First-principles data

[DFT (r2SCAN)] AuCu₃Sn₂Bi₂(112̄0) surface (No. 156), 8.6 Å film: work function = 4.5 eV
[DFT-PBEsol] NbWMo(110) surface (No. 12), 7.8 Å film: work function = 4.1 eV
[DFT (r2SCAN)] Au₂Al, thin film exposing the (001) face, about 11 Å thick, with Ag for the outermost Au: work function = 3.9 eV
[r2SCAN+SOC] ThSi2-type USi₂(100) surface, 3.8 Å film: work function = 3.4 eV; vs lab value: USi2 (phase not stated): work function 3 eV (thermionic emission)
[HISS] RuIr3 (P4/mmm), (110) surface, 7.6 Å film: work function = 5.8 eV
[DFT (LDA)] Zr₄TaS₁₀ (No. 12), 2D form, 2 layers: work function = 5.5 eV
[DFT (r2SCAN)] FeRh2In (Fm-3m), (110) surface, 6.5 Å film: work function = 4.5 eV
[HSE03] Sr₆RhSb₂(101̄0) surface (No. 189), 7.5 Å film: work function = 2.5 eV
[HSE03] Rh₂Pt₃(101) surface (No. 139), 8.1 Å film: work function = 5.0 eV
[optPBE-vdW] Y2FeCo3 (P63/mmc), (10-10) surface, 13.2 Å film: work function = 3.1 eV
[mBEEF] TaPt₅(100) surface (No. 12), 12.6 Å film: work function = 5.3 eV
[OFR2] Mg₄YCu₂(101̄1) surface (No. 166), 12.2 Å film: work function = 3.7 eV
[DFT (r2SCAN)] ScRu₂Bi(110) surface (No. 225), 4.5 Å film: work function = 3.5 eV
[DFT (r2SCAN)] TaSiP(100) surface (No. 129), 10.2 Å film: work function = 4.6 eV
[rVV10] HfVSe₄ (No. 11), 2D form, 2 layers: work function = 5.6 eV
[hybrid DFT (HSE06)] LaCoBN(100) surface (No. 129), 9.2 Å film: work function = 2.9 eV
[DFT (r2SCAN)] ordered TaW₄.₅Mo₀.₅(101̄0) surface (No. 164), 7.8 Å film: work function = 4.3 eV
[WC] SrMg₃SnN₄(010) surface (No. 8), 5.2 Å film: work function = 3.5 eV
[DFT (r2SCAN)] Cu₂Al(001) surface (No. 141), 22.2 Å film: work function = 4.4 eV
[DFT (LDA)] MgTaIr₂(110) surface (No. 123), 8.5 Å film: work function = 4.5 eV
[optB88-vdW] MgSc₅Ir₄(110) surface (No. 123), 8.9 Å film: work function = 4.1 eV
[DFT (LDA)] LaPSe(010) surface (No. 62), 11.6 Å film: work function = 4.3 eV
[DFT (r2SCAN)] TiAu₄(100) surface (No. 87), 6.5 Å film: work function = 5.0 eV
[DFT (r2SCAN)] YSc2Ir3 (P4/mmm), (110) surface, 9.1 Å film: work function = 4.0 eV
[DFT (r2SCAN)] Nb2RhCo (P4/mmm), (110) surface, 4.0 Å film: work function = 4.2 eV
[HISS] Nb₄AgSnC₂(112̄0) surface (No. 187), 6.3 Å film: work function = 3.7 eV
[DFT (r2SCAN)] RhCo(001) surface (No. 12), 8.6 Å film (remark: doubtful): work function = 4.5 eV
[r2SCAN+SOC] V₉W(100) surface (No. 11), 14.0 Å film: work function = 3.9 eV
[DFT (r2SCAN)] Y₃PdIn₂Al₃(101̄0) surface (No. 189), 12.3 Å film: work function = 3.5 eV
[r2SCAN+SOC] La₄RhPd(101) surface (No. 124), 9.5 Å film: work function = 2.7 eV
[DFT (r2SCAN)] Ti₂C, thin film exposing the (100) face, about 10 Å thick, with Cr for the outermost Ti: work function = 3.9 eV
[DFT (LDA)] La₂NiAl₄Ge₂(100) surface (No. 139), 4.2 Å film: work function = 3.7 eV